compound, case, method, remark, "Arrhenius activation energy at 250 °C, relative to the adsorbed state [eV]", log10 of the prefactor of the reaction from the adsorbed state in s⁻¹ at 250 °C, "log k (base 10, k in s⁻¹) for the surface reaction from the adsorbed state at 250 °C", "log k_b (base 10, backward reaction, s⁻¹) at 250 °C", "base-10 logarithm of the reactive sticking coefficient, 250 °C"
OH-terminated amorphous SiO2 (4.1 OH nm⁻²), "reaction O-H* + HfCp(NMe2)3 → O-Hf(C5H5)(NMe2)2* + HNMe2 (HfCp(NMe2)3 = (cyclopentadienyl)tris(dimethylamido)hafnium) at a full inhibitor layer of (dimethylamino)trimethylsilane (bound by SiMe3(NMe2) + H* → SiC3H9* + C2H7N; 2.8 per nm²), less one molecule per cell,, surface cell area 1.45 nm², p = 10 Pa", transition-state theory on r2SCAN+rVV10, not checked against measurements; one patch of a glass that a learned potential made; the slab has a lower form; with estimated vibrations, 0.14, 11.5, 10.1, 10.7, -2.7